Computed values

formula; space group; system; theory; remark; result
reaction NiCp2(g) + 5/16 (CH3)3CNH2(g) → Ni(s) + 35/16 CpH(g) + 5/16 HCN(g); -; -; optB88-vdW//rev-vdW-DF2; this method missed its lab check, putting depositions too far uphill; "electronic reaction energy 0.36 eV; reaction free energy with each gas at 1 bar (200 °C) -0.62 eV; reaction free energy with each gas at 1 bar (300 °C) -0.80 eV; reaction free energy with each gas at 1 bar (400 °C) -0.98 eV"
HfZrO4; Pc; La on Hf's site next to Y on Hf's site, polar orthorhombic phase, Hf and Zr in alternate (001) planes, charge -1, spin 1/2, about C1 symmetry, nucleus: Hf with 7 O at 2.05 to 2.19 Å, 3.12 Å from the atom with the most spin; PBEsol on HSE06 geometries; this charge is never the stable one; net spin on the atom (in its Voronoi cell) -0.005 electrons
Ge monolayer on Si(001)-(2×1), bare except at the reaction site; -; "reaction SiH2Cl* → SiH2* + Cl* (decomposition of an adsorbed fragment; the group's Cl moves to a surface Ge atom that is three or more bonds from its site, and its Si atom bonds to a surface Ge atom that is two bonds from its site) at the two atoms of one dimer (Ge-SiH2Cl and Ge-Cl), 2.36 nm² surface cell"; transition-state theory on r2SCAN+rVV10; "this method missed its lab check on barriers; the reference surface relaxed to a lower form"; "log10 of the rate constant of crossing the barrier in s⁻¹ (400 °C) 6.2; log10 of the rate constant of crossing the barrier in s⁻¹ (600 °C) 7.5; log10 of the rate constant of crossing the barrier in s⁻¹ (800 °C) 8.3; log10 of the rate constant of crossing the barrier in s⁻¹ (1000 °C) 8.8"
amorphous ZrO2; -; one triplet O2 molecule, at one cell's lowest site, centred 2.18 Å from the nearest atom of the undisturbed glass, closest contact O to O 2.39 Å, at rest; r2SCAN+rVV10; "a learned potential made the glass; the search can miss sites where the gas takes an electron or reacts"; "Bader charge of the molecule -0.20 e; share of the free molecule's spin that stays on it 0.90; bond length in the molecule 1.241 Å; largest displacement of an atom of the glass 0.31 Å; strain energy of the glass 0.28 eV"
Al8Mo3; C2/m, #12; N-vacancy pair (N(i)–Vac(Al)), Al vacancy on Wyckoff 4i, NN Al at 2.68 Å, β = 101°; r²SCAN; not checked against measurements; "formation energy relative to that of N's most stable site (extreme Al-rich limit, where a native defect costs no energy) 2.39 eV; formation energy relative to that of N's most stable site (extreme Mo-rich limit, where a native defect costs no energy) 1.05 eV; formation energy relative to that of N's most stable site (chemical potentials midway between their two extremes) 1.57 eV"
non-crystalline In–Ga–Zn oxide with [In]:[Ga]:[Zn] = 3:1:1; -; "In atom (neighbours O at 2.07, 2.07, 2.11, 2.16 and 2.23 Å; nearest metal In at 3.21 Å; 4.39 Å from the defect) at an O vacancy with one H 2.4 Å away (charge 0; as H on metal; the missing O was bonded to 3 In and 1 Ga; the metals nearest to the vacant site are Ga at 1.6 Å, In at 2.3 Å, In at 2.5 Å, In at 3.6 Å and Ga at 3.8 Å)"; HSE06 on r2SCAN geometries; "not checked against measurements; a learned potential made the glass; it may ionize in a larger cell; this method's Ga and In couplings were 30 to 70% too small in two measured radicals; the isotropic part lacks core polarization; this form is never the stable one in HSE06"; "isotropic ¹¹⁵In hyperfine coupling 131 MHz; principal ¹¹⁵In hyperfine value (smallest in size) 128 MHz; principal ¹¹⁵In hyperfine value (middle in size) 129 MHz; principal ¹¹⁵In hyperfine value (largest in size) 135 MHz"
one Re atom on free-standing monolayer 1T-TiS2 with one S vacancy in the upper face; -; -; r2SCAN+rVV10; this method missed its lab check; "binding energy (at its deepest site, against the free atom, positive if bound) 5.45 eV; energy relative to the free atom (at the transition state for passing through) -3.80 eV; energy relative to bulk Re (at its deepest site) 2.51 eV; energy relative to bulk Re (at the transition state for passing through) 4.17 eV; energy relative to an adatom on the pristine sheet (at its deepest site) -0.59 eV; energy relative to an adatom on the pristine sheet (at the transition state for passing through) 1.07 eV"
a bilayer of H-MoSTe (S-Mo-Te from the bottom) on H-MoSTe (Te-Mo-S from the bottom) in AbA BaB stacking; -; sites lettered from the bottom, anions in capitals; HSE06 on r2SCAN+rVV10 geometries; not checked against measurements; calculated band gap 0.8 eV
amorphous In-Ga-Zn oxide (In:Ga:Zn = 2:1:3); -; "O atom (neighbours Zn at 2.08 Å (which has 4 O), In at 2.11 Å (4 O), In at 2.11 Å (5 O), In at 2.35 Å (6 O); 1.98 Å from the defect) at an O vacancy (charge +2; the missing O was bonded to 2 In and 2 Zn; nearest metals Zn at 2.1 Å, In at 2.3 Å, In at 2.3 Å, Zn at 2.4 Å and Zn at 3.5 Å)"; HSE06 on r2SCAN geometries; "such values missed their lab check; a learned potential made the glass"; "quadrupole coupling C_Q of ¹⁷O 2.37 MHz; field-gradient asymmetry η 0.74"
magnesium oxide; -; Mg vacancy defect, overall spin moment 4 μB when the defect charge is +2, 3 μB when it is +1; HISS; "the spin is unsure; this method missed its lab check"; "transition level above valence band (+2/+1) 0.52 eV; transition level below conduction band (+2/+1) 7.29 eV"
bixbyite yttrium oxide; -; Hf-Zr pair (Hf(Y)–Zr(Y)), charge +1, spin 1/2, on the Y site with 6 O at a mean 2.28 Å and the Y site with 6 O at a mean 2.28 Å, about C1 symmetry, nucleus: O with 1 Zr at 2.26 Å and 3 Y at 2.28 to 2.36 Å, 2.26 Å from the atom with the most spin; PBEsol on HSE06 geometries; -; "isotropic ¹⁷O hyperfine coupling a -13.9 MHz; axial ¹⁷O hyperfine coupling b (A∥ = a + 2b) -1.34 MHz; quadrupole coupling eQVzz/h of ¹⁷O -1.58 MHz; net spin on the atom (in its Voronoi cell) 0.014 electrons"
clean Ge(001) 2×1; -; "reaction SiH3CH3(g) → SiH3* + CH3* (dissociative adsorption; the two halves go to neighbouring atoms of two dimers in one row) at whichever two nearby dimer atoms give the lowest path (bare Ge and bare Ge), 2.56 nm² surface cell"; r2SCAN+rVV10; -; "length of the new Si-Ge bond in the product 2.38 Å; length of the new C-Ge bond in the product 1.97 Å"
IrO2; P42/mnm; Rh migration by the interstitial mechanism; optB86b-vdW on r2SCAN geometries; not checked against measurements; "migration barrier (along [001]) 0.18 eV; migration barrier (in all three dimensions) 1.76 eV; solution energy at the highest saddle (against bulk Rh) 5.17 eV"
isolated Rh adatom on clean m-HfO2(-111); -; -; GGA-PBEsol; "the same calculation in r2SCAN+rVV10 missed its lab check on barriers; the adatom is metastable, as it's lower once it enters or rearranges the surface; it may sink or react before it hops"; "hopping diffusion barrier in the easiest direction 0.830 eV; hopping diffusion barrier in the second easiest direction 1.113 eV"
the aqueous equilibrium [Mn(C2H3N3)(H2O)5]²⁺ + C2H3N3 ⇌ [Mn(C2H3N3)2(H2O)4]²⁺ + H2O; -; ligand, in any protonation state: 1,2,4-triazole; ωB97M-V/C-PCM//B3LYP-D4 with no outer waters; the same calculation in ωB97M-V/SMD missed its lab check; log10 of the binding constant at 25 °C 1.1
outward N diffusion at Al3Ti(110) (Al-terminated); -; N overlayer of areal density 10.0 nm⁻² (7 atoms per cell), most weakly held atom rising from its optimal site 2.15 to 5 Å beneath the surface to its optimal site no more than 2.15 Å beneath it, remainder left adsorbed; RPBE on rescaled rev-vdW-DF2 geometries; "not checked against measurements; the layer reconstructs the surface, and other reconstructions may be lower; a whole plane shifted sideways, so it may depend on the slab's size; the saddle leads to a state with a displaced host atom; not the effective barrier, as the route passes a lower minimum that would trap the atom"; energy of the saddle point relative to the starting site (without zero-point energy) 0.69 eV
hexagonal lanthanum oxide; P-3m1, #164; Sc on the La site, charge +1, spin 1/2, about Cs symmetry, nucleus: La with 7 O at 2.33 to 2.71 Å, 5.25 Å from the atom with the most spin, mean of 2 alike; HSE; the isotropic part lacks core polarization; "isotropic ¹³⁹La hyperfine coupling a 2.10 MHz; axial ¹³⁹La hyperfine coupling b (A∥ = a + 2b) 0.93 MHz"
dissociation of SiH2I2* into SiHI2* and H* on the Si-terminated NbSi2(10-12) surface precovered with 13.7 Si atoms/nm²; -; surface cell area 1.53 nm²; harmonic transition-state theory on optB88-vdW//rev-vdW-DF2; "the same calculation in rev-vdW-DF2 missed its lab check on clean surfaces' barriers; the layer has a lower arrangement that the search missed"; "log10 of the forward rate constant in s⁻¹ (200 °C) 6.8; log10 of the forward rate constant in s⁻¹ (300 °C) 7.8; log10 of the forward rate constant in s⁻¹ (400 °C) 8.4; log10 of the backward rate constant in s⁻¹ (300 °C, per site at unit coverages) 0.0; log10 of the reaction probability per collision from the gas (300 °C) -2.7"
Rh(CH3)(PF3)2(a) → Rh(PF3)2(a) + CH3(a) on the rhodium (100) surface; -; -; harmonic transition-state theory on rev-vdW-DF2; "this method missed its lab check on barriers; a bond is so stretched that an adsorbate may be little more than its pieces; the barrier may be far too high, as the path may not begin at the reactant's lowest pose"; "log10 of the forward rate constant in s⁻¹ (200 °C) 9.6; log10 of the forward rate constant in s⁻¹ (300 °C) 10.2; log10 of the forward rate constant in s⁻¹ (400 °C) 10.6"
gaseous n-C3F7; -; name: heptafluoropropyl radical; G0W0@ωB97X-D3(BJ)//ωB97X-D3(BJ); not checked against measurements; "binding energy of occupied level 19 (counted from the highest, with levels of like energy grouped) 39.2 eV; binding energy of occupied level 21 (counted from the highest, with levels of like energy grouped) 40.8 eV"
*N(CH3)2 → *CH3NCH2 + *H on Ni2Al3(10-11) (Al-terminated); -; -; harmonic transition-state theory on rev-vdW-DF2; "this method missed its lab check on barriers; the barrier may be too low, as DFT didn't follow the whole path"; "log10 of the forward rate constant in s⁻¹ (200 °C) 3.3; log10 of the forward rate constant in s⁻¹ (300 °C) 5.1; log10 of the forward rate constant in s⁻¹ (400 °C) 6.4; log10 of the backward rate constant in s⁻¹ (300 °C, per site at unit coverages) 2.4"
clean AlSb (110) facet; -; neutral Be atom on Al's site, 1.61 nm² surface cell; r2SCAN+rVV10; -; "Bader charge of the Be atom (in the top atomic layer) 1.47 e; Bader charge of the Be atom (in the second atomic layer) 1.47 e; Bader charge of the Be atom (in the third atomic layer) 1.47 e; Bader charge of the Be atom (in the fourth atomic layer) 1.48 e; Bader charge of the Be atom (in the sixth atomic layer) 1.48 e"
clean GaN(10-10) surface; -; ordered monolayer of the carboxylic acid C12H24O2 (R-COOH → RCOO* + H*, R = undecyl, H* on a surface anion), grafting density 4.06 molecules/nm², 2 per simulation cell; optB88-vdW on rev-vdW-DF2 geometries; not checked against measurements; reaction energy per molecule (from the uncoated surface and the gas, negative if favourable) -4.38 eV
zinc telluride; -; N on the Te site, -1 charge state, T_d symmetry; PBEsol at r2SCAN's lattice; -; mean distance from N to 4 Zn neighbours (for the defect's N, 64-site cell, one k-point) 1.990 Å
wurtzite AlN; P63mc; Au on Al's site, charge +2, spin 1, about C3v symmetry; r2SCAN on HSE06 geometries; -; "net spin on all the Al atoms 0.05 electrons; net spin on all the Au atoms 0.44 electrons; net spin on all the N atoms 1.51 electrons"
reaction Ru(EtCp)(dmpd)(g) + 25 H2O(g) → Ru(s) + 11 CO2(g) + 3 CO(g) + 35 H2(g); -; dmpd: 2,4-dimethylpentadienyl; RPBE//rev-vdW-DF2; this method missed its lab check, putting depositions too far uphill; "electronic reaction energy 14.22 eV; reaction free energy with each gas at 1 bar (200 °C) -4.55 eV; reaction free energy with each gas at 1 bar (300 °C) -7.13 eV; reaction free energy with each gas at 1 bar (400 °C) -9.80 eV"
β-Si3N4(0001) with surface densities of 6.0 nm⁻² for NH2 and 6.0 nm⁻² for NH; -; band of the antisymmetric N-H stretch of weakly hydrogen-bonded NH2 bonded to Si (one mode per cell) at the reacting site after the step Ru(chd)(CO)3 → Ru(chd)(CO)2* + CO (chd = 1,3-cyclohexadiene), cell area 1.5 nm²; r2SCAN+rVV10; the product may have lower forms; "mean length of the stretching bonds 1.010 Å; Cartesian force constant between the bond's two atoms (along the bond) 42.2 eV/Å²; hydrogen-bond length from H to C or N 2.31 Å"
the first transition state in the aqueous cleavage of the Si-N bond of Si(CH3)3-NHSiH3 (a cluster model of SiCN) by two HF; -; "3 further explicit waters, etchant at 1 mol/L, its parts already together, associative path; at this point: Si-F forms and H transfer"; ωB97M-V/SMD//B3LYP-D4; -; "Si-N Wiberg bond order (bond to the leaving group) 0.48; intrinsic atomic orbital charge on the central Si 1.49 e; intrinsic atomic orbital charge on the leaving N -0.94 e; Si-F Wiberg bond order (forming bond) 0.18"
cobalt; Fm-3m, #225; (7 -1 1)-oriented surface, miscut from (100), without reconstruction; RPBE on rescaled PBEsol geometries; not checked against measurements; surface energy 2.3 J/m²
scandium trialuminide; Pm-3m, #221; random distribution of Ta on the Sc sublattice, 12.0 defects per 100 lattice sites, i.e. 48% of the Sc sublattice, static lattice, directionally averaged; LDA + Kubo-Greenwood on PBEsol geometries; -; "residual resistivity 32.1 μΩ cm; residual resistivity per defect concentration 2.7 μΩ cm per % of sites"
the reaction Sc(Me-amd)Cp2* → ScCp2* + Me-amd* on Sc/Si-terminated ScSi(010) (axes c < a < b); -; Me-amd: N,N'-dimethylacetamidinate; harmonic transition-state theory on RPBE//rev-vdW-DF2; an adsorbate's ring lies on the surface, and has nearly left its metal; "log10 of the forward rate constant in s⁻¹ (200 °C) 8.1; log10 of the forward rate constant in s⁻¹ (300 °C) 9.1; log10 of the forward rate constant in s⁻¹ (400 °C) 9.8"
sinoite (disilicon dinitride oxide); -; C-P pair (C(N)–P(Si)), charge -1, spin 1/2, about C1 symmetry, nucleus: Si with 1 O at 1.63 Å and 3 N at 1.71 to 1.74 Å, 3.0 Å from the atom with the most spin; HSE; "this charge is never the stable one; the isotropic part lacks core polarization"; "isotropic ²⁹Si hyperfine coupling a -26.3 MHz; axial ²⁹Si hyperfine coupling b (A∥ = a + 2b) -1.90 MHz"